Computed values

a-SiO2 (4.1 OH/nm²), reaction O-[C2H6ClSi]* + Hf(NMe2)4 → O-Hf(NMe2)3* + [C2H6ClSi]NMe2 (Hf(NMe2)4 = tetrakis(dimethylamido)hafnium) at a full inhibitor layer of dichlorodimethylsilane (bound by SiMe2Cl2 + H* → SiC2H6Cl* + HCl; 2.8 per nm²), slab cell with a surface area of 1.45 nm²
functional: r2SCAN+rVV10
remark: an unconfirmed saddle; one patch of a glass that a learned potential made; the slab has a lower form
net Bader charge of the reacting O atom at the TS: -1.68 e
net Bader charge of the reacting Si atom at the TS: 2.94 e
net Bader charge of the reacting Hf atom at the TS: 2.45 e
net Bader charge of the reacting N atom at the TS: -1.23 e

otherwise adsorbate-free Si(001)(2×1), band of the Ge-Si stretch of SiH bonded to Ge and two Si (mixed with the motion of the slab's own bonds; one mode per cell) at the reacting site after the step SiH2* → SiH* + H* (bridging neighbouring atoms of two dimers in one row (Si and Ge)), A_cell = 2.4 nm²
functional: PBEsol
remark: the product may have lower forms; less sure, as it couples to atoms that were held
vibrational frequency in the harmonic approximation: 299 1/cm

gas-phase reaction In(nacnac)3 → In(nacnac)2 + nacnac, nacnac: N,N'-dimethyl-2,4-pentanediiminato
functional: ωB97M-V//PBE0-D3(BJ)
remark: not checked against measurements
DH_298 (bond dissociation enthalpy): 352.9 kJ/mol
reaction free energy at 298 K and 1 bar: 276 kJ/mol
reaction free energy at 500 K and 1 bar: 224 kJ/mol
reaction free energy at 700 K and 1 bar: 173 kJ/mol

a regular Ga-O bond near the interface of amorphous HfO2 on amorphous InGa3Zn2O8, 2.2 Å into the amorphous InGa3Zn2O8 from interface 1, total charge 0, reaction: Ga-O + HF → Ga-F + H-O
functional: RPBE
remark: one path at one site in one model; the bonds that change differ from those named; an end point may not be fully relaxed; the path dips below its start; not checked against measurements
energy change from the isolated neutral site and gaseous HF to the initial state: 0.61 eV

a-HfO2 (6.7 OH/nm²), B atom (bonded to 3 Cl, and to O of the surface) of intact adsorbed BCl3, adsorbed at a surface density of 0.84 × 10¹⁴ per cm²
functional: r2SCAN on r2SCAN+rVV10 geometries
remark: one small patch, and a learned potential made the glass; a bond of the surface opens
B Bader charge (ground state): 2.12 e
final-state Bader charge of B, including the core-hole charge: 1.05 e
number of electrons gained by the adsorbate on core-hole formation from Bader analysis, which overestimates the charge transfer: 0.47

C segregant at the coincidence interface between Cu(111) and β-Si3N4(0001), A = 0.50 nm² per solute, coincidence lattice of 9:1 surface meshes, azimuthal rotation 0°, Si3N4 strained by -0.3% and -0.3%
functional: r2SCAN
remark: not checked against measurements; an idealized interface, with no sites tried inside the Si3N4; the conductor would break within itself first; the fracture surfaces are metastable; includes a transfer of charge that parted faces wouldn't have
surface segregation energy of an interstitial solute from bulk Cu onto the Si3N4 fracture surface (< 0 when bound): -1.48 eV

a-Ga-Zn-O (cation ratio Ga:Zn = 1:2), O atom (bonded to 1 Ga and 2 Zn; 1.59 Å from the defect) at an O vacancy holding two H (charge +2; as one H on metal and a hydroxyl; the missing O was bonded to 2 Ga and 1 Zn; nearest metals Ga at 1.8 Å, Ga at 1.9 Å, Zn at 2.3 Å, Zn at 2.7 Å and Zn at 3.6 Å)
functional: r2SCAN
remark: not checked against measurements; a learned potential made the glass; without the cell's charged background, about 0.2 eV higher per unit of positive charge; with the core hole its sign may differ
initial-state O 1s binding energy relative to the average for oxygen in the defect-free film: 0.53 eV
O 1s binding energy shift without final-state effects, relative to the same atom in the absence of the defect: 0.80 eV

reaction Si2H6* → 2 SiH3* on Si/Ti-terminated C54-TiSi2(131) (axes a < b < c)
functional: r2SCAN+rVV10//rev-vdW-DF2
remark: not checked against measurements
Δ_rE for separately adsorbed species: -1.52 eV

a-In-Zn-O (cation ratio In:Zn = 1:2), In atom (bonded to 4 O and 1 H; to 5 O without the defect; 2.13 Å from the defect) at interstitial H (charge -1; as H on metal; nearest metals Zn at 1.7 Å, Zn at 1.8 Å, In at 2.1 Å, Zn at 3.1 Å and Zn at 3.7 Å)
functional: r2SCAN
remark: not checked against measurements; a learned potential made the glass; usually not the lowest form at this charge; without the cell's charged background, about 0.2 eV higher per unit of positive charge; with the core hole its sign may differ
initial-state In 1s binding energy relative to the average for indium in the defect-free film: 0.36 eV
In 1s binding energy shift without final-state effects, relative to the same atom in the absence of the defect: -0.19 eV

Hf0.5Zr0.5O2, polar orthorhombic phase (Pca21), film orientation (011), 0% biaxial strain, Hf16Zr16O64 simulation cell, one quasi-random structure
functional: r2SCAN+rVV10
volume per cation: 33.51 Å^3
average anion off-centring along the polar direction, relative to the fluorite sites: 0.288 Å
mean in-plane stress (tensile positive): 0.1 GPa

3C-SiC, Ca(Si) center
functional: r2SCAN
minimum Ca–C interatomic distance in charge state -2: 2.23 Å
Ca dopant offset from the lattice site at q = -2: 0.02 Å

gas-phase dissociative ionization e⁻ + Rh(C5Me5)(C2H4) → Rh(C2H4)⁺ + C5Me5 + 2 e⁻
functional: r2SCAN-D4//ωB97X-D3(BJ)
remark: not checked against measurements
reaction threshold energy from thermochemistry at 0 K: 10.44 eV

bare (111)-oriented Cu2O surface, ordered monolayer of the sulfonic acid C8H18O3S (R-SO3H → RSO3* + H*, R = octyl, H* on a surface anion)
functional: r2SCAN+rVV10 on rev-vdW-DF2 geometries
remark: not checked against measurements; a non-stoichiometric surface may be more stable; a small difference, which magnifies errors; at one density or more, not every molecule is bonded to the surface; at one density or more, protons moved, so the layer isn't quite the equation's product; at one density or more, includes a rearrangement of the surface
ΔE per added molecule (3.23 → 4.84 molecules/nm², ΔE < 0 favorable): -1.3 eV

gas-phase dissociative electron attachment e⁻ + TiCp(NH2) → TiCp + NH2⁻
functional: CCSD(T)//ωB97X-D3(BJ)
remark: not checked against measurements; a ground state's spin is unsure
reaction threshold energy from thermochemistry at 0 K: 3.62 eV

Ru(cod)(CO)3 adsorbed on Ru(0001), cod: 1,5-cyclooctadiene
functional: rev-vdW-DF2
remark: a ligand is bound by another atom than usual
minimum Ru(ads)-Ru(surf) bond distance: 2.79 Å
shortest C–Ru bond length between adsorbate and surface: 2.02 Å
shortest O–Ru bond length between adsorbate and surface: 2.19 Å
longest Ru-C bond length in the adsorbate: 2.25 Å
max. C-C bond length (adsorbate): 1.54 Å
longest Ru-O bond length in the adsorbate: 2.33 Å

gas-phase reaction ZrCl3(OMe) → ZrCl2(OMe) + Cl
functional: a collision-limit estimate on PBE0-D3(BJ)
remark: not checked against measurements
log10 of the upper limit to the high-pressure-limit rate constant (s⁻¹) at 200 °C: -35.3
log10 of the upper limit to the high-pressure-limit rate constant (s⁻¹) at 300 °C: -26.0
log10 of the upper limit to the high-pressure-limit rate constant (s⁻¹) at 400 °C: -19.5